Simulation summary

mTASK predicts that LiTiPdAl (space group F-43m) has a reciprocal of the direction-averaged inverse hole effective mass of 0.946 m0.